Formula	Symmetry	Case	Functional	Result
wurtzite GaN	P63mc	Au on Ga's site	r²SCAN with HSE06 band edges	max. stable charge state q 1 e; minimum stable charge q<sub>min</sub> -2 e
ZrO<sub>2</sub>:Zn (9.38 cat%) in the monoclinic P21/c phase with compensating V_O on 4.69% of sites	-	0 GPa, Zr<sub>29</sub>Zn<sub>3</sub>O<sub>61</sub> quasirandom supercell, single configuration	r²SCAN+rVV10	effective CN of Zn 5.3; mean bond length of zinc atoms 2.100 Å; effective CN of Zr 6.5; mean bond length of zirconium atoms 2.131 Å; effective CN of O 3.4; mean bond length of oxygen atoms 2.130 Å